Calculated properties

Compound; Case; Theory; Remark; Log10 of an upper bound on the rate constant in cm³ molecule⁻¹ s⁻¹ (100 °C, high-pressure limit); Log10 of an upper bound on the rate constant in cm³ molecule⁻¹ s⁻¹ (200 °C, high-pressure limit); Log10 of an upper bound on the rate constant in cm³ molecule⁻¹ s⁻¹ (300 °C, high-pressure limit); Log10 of an upper bound on the rate constant in cm³ molecule⁻¹ s⁻¹ (400 °C, high-pressure limit)
gas-phase reaction Ti(CH3O)3Br + CH3OH → Ti(CH3O)4 + HBr; -; collision-limit rate theory on PBE0-D3(BJ)//ωB97X-D3(BJ); "the same calculation in ωB97M-V missed its lab check on rates; no saddle was found, and the real rate may be far lower; a second search found a slower path, over a saddle"; -15.6; -14.4; -13.7; -13.1
the gas-phase abstraction WBr5 + GeH3 → WBr4 + GeH3Br; -; collision theory for hard spheres 5 Å across; "not checked against measurements; no saddle was found, and the real rate may be far lower"; -9.6; -9.5; -9.5; -9.4
the gas-phase ligand exchange NiHCl + BH3 → NiH2 + BH2Cl; -; collision-limit rate theory on ωB97M-V//ωB97X-D3(BJ); "not checked against measurements; no saddle was found, and the real rate may be far lower; a ground state's spin is unsure; the pair may be trapped as a complex"; -16.1; -14.6; -13.6; -12.9
the gas-phase ligand exchange InH2Cl + BH3 → InH3 + BH2Cl; -; collision-limit rate theory on PW6B95-D3(BJ)//ωB97X-D3(BJ); "not checked against measurements; no saddle was found, and the real rate may be far lower"; -13.0; -12.2; -11.7; -11.3
gas-phase reaction Ga(CH3O)F2 + CH3OH → Ga(CH3O)2F + HF; -; collision-limit rate theory on PW6B95-D3(BJ)//ωB97X-D3(BJ); "the same calculation in ωB97M-V missed its lab check on rates; no saddle was found, and the real rate may be far lower"; -14.0; -13.3; -12.8; -12.5
gas-phase reaction In(NH2)2F + NH3 → In(NH2)3 + HF; -; collision-limit rate theory on CCSD(T)//ωB97X-D3(BJ); "the same calculation in ωB97M-V missed its lab check on rates; no saddle was found, and the real rate may be far lower"; -17.5; -15.8; -14.7; -13.8
gas-phase protolysis Ir(acac)(CO)2 + (CH3)3CNH2 → Ir((CH3)3CNH)(CO)2 + Hacac; Hacac: acetylacetone (enol), acac: acetylacetonate; collision-limit rate theory on PW6B95-D3(BJ)//ωB97X-D3(BJ); "the same calculation in ωB97M-V missed its lab check on rates; no saddle was found, and the real rate may be far lower"; -25.4; -21.8; -19.5; -17.8
gas-phase ligand exchange MgCp2 + AlH3 → MgHCp + AlH2Cp; -; collision-limit rate theory on PW6B95-D3(BJ)//ωB97X-D3(BJ); "not checked against measurements; no saddle was found, and the real rate may be far lower"; -14.5; -13.0; -11.9; -11.2
the gas-phase protolysis NbH3F2 + H2 → NbH4F + HF; -; collision-limit rate theory on CCSD(T)//ωB97X-D3(BJ); "the same calculation in ωB97M-V missed its lab check on rates; no saddle was found, and the real rate may be far lower"; -38.3; -31.7; -27.5; -24.5
the gas-phase ligand exchange HfHF3 + BH3 → HfH2F2 + BH2F; -; collision-limit rate theory on PBE0-D3(BJ)//ωB97X-D3(BJ); "not checked against measurements; no saddle was found, and the real rate may be far lower; the pair may be trapped as a complex"; -19.6; -17.3; -15.7; -14.6
gas-phase reaction Al(CH3CH(CH3)O)(CH3)2 + Br → Al(CH3C(CH3)O)(CH3)2 + HBr, an abstraction; -; collision-limit rate theory on CCSD(T)//ωB97X-D3(BJ); "this method's rates of abstraction were about tenfold off measurements; no saddle was found, and the real rate may be far lower; the pair may be trapped as a complex"; -11.5; -10.7; -10.2; -9.8
gas-phase reaction Ta(NH2)F4 + NH3 → Ta(NH2)2F3 + HF; -; collision-limit rate theory on PW6B95-D3(BJ)//ωB97X-D3(BJ); "the same calculation in ωB97M-V missed its lab check on rates; no saddle was found, and the real rate may be far lower"; -20.1; -17.8; -16.3; -15.1